Simulation summary

SevenNet-0 (machine-learned potential) predicts that TiTe3 in P4/mmm, #123 (remark: without LO-TO splitting) has a highest Γ-point phonon frequency of 94 cm^-1.

DFT (PBEsol) gives Ca3Cd2Cu2As4 in P-3m1, #164 (remark: without LO-TO splitting) a highest Γ-point phonon frequency of 238 cm^-1.

PET-OMat-S (machine-learned potential) predicts that MoPt4 in I4/m, #87 (-0.5% biaxial strain in the (001) plane) (remark: without LO-TO splitting) has a highest Γ-point phonon frequency of 168 cm^-1.

PET-OMAD-S (machine-learned potential) predicts that RuGa2 in I4/mmm, #139 (remark: without LO-TO splitting) has a highest Γ-point phonon frequency of 239 cm^-1.